## ordered CdI0.5Cl1.5 [#12]
r2SCAN+rVV10 results
mean Bader charge (Cd): 1.13 e
mean Bader charge (I): -0.39 e
mean Bader charge (Cl): -0.62 e